Simulation summary

Compound, Symmetry, System, Theory, Remark, Result, lab value
Ru5AuGa6, Immm, -, HISS, -, density of states within about 0.4 eV of the Fermi level 0.223 states/eV per atom, -
(10-11)-oriented Yb5Si3 surface, P63/mcm, 11.9 Å film, r²SCAN, -, work function 2.75 eV, -
(100)-oriented BaPdSi3 surface, I4mm, 4.4 Å film, r²SCAN+SOC, -, density of states within about 0.2 eV of the Fermi level 0.504 states/eV per atom, -
CaNi2P2O8, R-3, "neutral v_O (3-fold site), 52-atom cell", LDA, -, net spin moment of the cell 0.000 μB; largest spin moment on one atom 1.536 μB, -
(100)-oriented Cd4HgSSe4 surface, Imm2, 4.3 Å film, HSE06, -, mean distance to the nearest neighbour 2.546 Å; distance between the film's outermost nuclei 2.785 Å; shortest distance between two atoms 2.461 Å, -
CaZn2Sb2, Amm2, "P_Sb (8-fold site), 1 in 12", r²SCAN+SOC, doubtful: it includes the strain energy of another functional's geometry, substitution energy -0.22 eV, -
(110)-oriented LaSO surface, Cmce, 10.7 Å film, GGA-PBEsol, -, surface energy 0.97 J/m², -
LiTiP2O7, P21, -, HSE06, -, calculated gap between filled and empty levels 3.178 eV; largest spin moment on one atom 0.771 μB, -
(010)-oriented CdTe surface, Pnma, 9.5 Å film, PBEsol+D3(BJ), -, electron affinity 3.39 eV, "CdTe (zinc blende, F-43m): electron affinity 4.28 eV (300 K)"
GeSe, -, "Al_Ge in a sheet, 6.25% Al", GGA-PBEsol, -, net spin moment of the cell 1 μB; largest spin moment on one atom 0.227 μB, -
VRuIrGa, F-43m, "(110) surface, 8.5 Å film", r²SCAN, -, magnetic moment 0.07 μB per atom, -
Cs2CaCdI6, -, "(10-10) film, about 7 Å thick, with Cl for the outermost I", HSE06, -, calculated band gap 3.97 eV, -
Mg3Y3Ir2Au, -, "(10-10) film, about 13 Å thick (on the ordered crystal's own axes), with La for the outermost Y", r²SCAN, -, work function 2.42 eV, -
LaOs2GaCuC, P4mm, -, r²SCAN, -, density of states within about 0.4 eV of the Fermi level 0.436 states/eV per atom; energy of mixing from LaOs2Ga2C and LaOs2Cu2C in the P4/mmm structure -76.35 meV/atom, -
(110)-oriented AuSb surface, Fm-3m, 10.0 Å film, HSE06, -, density of states within about 0.2 eV of the Fermi level 0.559 states/eV per atom, -
Mo2CoB2, Immm, "(100) surface, 9.4 Å film", HSE06, -, work function 4.40 eV, -
(101)-oriented Li6S2Se surface, I4/mmm, 4.0 Å film, HSE06, -, calculated band gap 4.03 eV, -
Ge3SiO8, C2, "neutral O_i, 24-atom cell, from the pure elements", r²SCAN, -, formation energy 2.01 eV, -
ZnCd2Hg4STe6, Cm, -, Stillinger-Weber (force field), -, shear modulus (Hill average) 17.99 GPa; Young's modulus (Hill average) 47.80 GPa; highest zone-centre vibration of the computed cell 342.0 cm⁻¹; energy of mixing from Cd3Hg4STe6 and Zn3Hg4STe6 in the Cm structure -2.270 meV/atom; Poisson's ratio (Hill average) 0.329; longitudinal speed of sound in a polycrystal 3.150 km/s, -
(001)-oriented FeAs4 surface, C2/m, 9.3 Å film, HSE06, -, density of states within about 0.2 eV of the Fermi level 0.326 states/eV per atom, -
(10-10)-oriented Al3PAs2 surface, P63mc, 6.9 Å film, GGA-PBEsol, -, ionization energy 5.45 eV, -
Hf6In2N, P-3m1, -, r²SCAN, -, formation energy -0.58 eV per atom, -
spinel Mg2GeO4, -, "Ag_Mg, 1 in 16", TM, doubtful: it includes the strain energy of another functional's geometry, substitution energy 6.92 eV, -
(001)-oriented Sc4FeBi surface, C2/c, 5.2 Å film, GGA-PBEsol, -, surface energy 1.31 J/m², -